At the r²SCAN level, a Σ13(320) grain boundary in Cu shows a grain boundary energy (GBE) of 0.849 J m-2 and a grain boundary expansion of 0.282 Å.
At the r²SCAN level, a Σ19(331) boundary in iridium with fluorine occupying interstitial position 1 shows a grain boundary expansion of 1.09 Å and a specific resistance of 0.87 fΩ m².
At the r2SCAN (VASP, unrelaxed) level, the Ga impurity occupying Si site 5 in layer 1 of an amorphous Ti0.50Si0.50 contact to Si (2 Ti and 3 Si neighbors, wide sample 9) shows a segregation energy ΔE_seg vs. bulk of -1.04 eV and a ΔΦ_Bn of 0.061 eV.
According to r2SCAN (VASP, unrelaxed, k points: 2), sample 1 of the contact of amorphous Ti0.62(Si,Ge)0.38 on Si0.5Ge0.5 with Ge replaced by B at plane 2, site 2 (2 Ge and 2 Si neighbours) has a segregation energy ΔE_seg vs. bulk of -0.05 eV and a ΔΦ_Bn of 0.297 eV.
According to PET-MAD (a learned potential), oxygen on a monolayer of Ir on Ir on Ru(0001) at -4.2% strain has an E_ads(O) at 1/4 ML of -2.70 eV, a differential O adsorption energy from 1/4 to 1/2 ML of -2.17 eV, a differential O adsorption energy from 1/2 to 1 ML of -0.32 eV and a perpendicular O vibrational frequency at 1/4 ML of 575 cm-1.
According to r2SCAN (VASP, free layers: 2, k points: 12, layers: 4, spin orbit: False), oxygen on a monolayer of Pt on Ir(111) at +2% strain has an E_ads(O) at 1/4 ML of -0.86 eV and a perpendicular O vibrational frequency at 1/4 ML of 465 cm-1.
According to a tunnelling model on HSE06 + spin-orbit coupling, S for Si in plane 1 (site 2, with 2 Ti and 3 Si as neighbours) at a contact of amorphous Ti0.50Si0.50 on Si, sample 13 has a log₁₀ of contact resistivity ρ_c in Ω-cm² of -9.28.
At the r2SCAN (VASP, on a learned potential's structure, cutoff ev: 450, mesh ang: 32, semicore: True) level, a (10-15) grain boundary in Ru, second form, with its tight atom taken out shows a segregation energy normalised per defect of -1.52 eV and a grain boundary energy (GBE) of 2.537 J m-2.
According to r²SCAN, C for Ge in the film (site 11, with 6 Ti and 2 Si as neighbours) at a contact of amorphous Ti0.50(Si,Ge)0.50 on Si0.5Ge0.5, sample 10 has a ΔV (doped − undoped) of -13.8 Å^3, an energy left over after taking out the dopant atom of -0.00081 eV and an unsigned residual change in volume following dopant removal of 0.31 Å^3.
According to HSE06 + spin-orbit coupling, B for Si in plane 1 (site 1, with 1 Ti and 4 Si as neighbours) at a contact of amorphous Ti0.50Si0.50 on Si, sample 10 has a segregation energy ΔE_seg vs. bulk of -0.86 eV and a ΔΦ_Bn of 0.201 eV.
According to the mean of r2SCAN and BEEF-vdW, O2 on 3/4 ML O/Rh(111) has an O2 dissociation energy barrier ΔE‡ of 1.37 eV, an energy of dissociative adsorption of O2 of -1.12 eV and an electron work function prior to the arrival of O2 of 6.73 eV.
According to r2SCAN (VASP, free layers: 3, k points: 12, layers: 6), O on Co(0001) under -4.5% strain has an E_ads(O) at 1/4 ML of -2.56 eV and a differential O adsorption energy from 1/4 to 1/2 ML of -1.31 eV.
At the a tunnelling model on HSE06 (VASP, unrelaxed) level, P substituting for Si in atomic plane 1 of the interface between amorphous Ti0.50(Si,Ge)0.50 and Si0.5Ge0.5 (site 1, coordinated by 3 Ge and 1 Si, sample 15) shows a log₁₀ of contact resistivity ρ_c in Ω-cm² of -9.15.
According to LDA (CP2K, on a learned potential's structure, mesh ang: 28, transmission mesh ang: 130), the O-doped Mo Σ11(332) grain boundary (substitution at the loose site) has a specific resistance of 0.941 fΩ m².
According to HSE, Si hopping along Si¹⁺-O-Si⁴⁺ at a Si(110)/SiO2 interface, model A (across 28: Si-O-Si 150°) has an E_f (relative to the atom in c-Si) of 2.24 eV, a ΔE of the hop of 1.07 eV and a migration barrier E_m of 2.49 eV.
At the r²SCAN level, a Σ27(115) grain boundary in Cu with its roomy atom taken out and S for its tight atom, in a 2-fold cell shows a grain boundary expansion of 0.937 Å and a specific resistance of 0.497 fΩ m².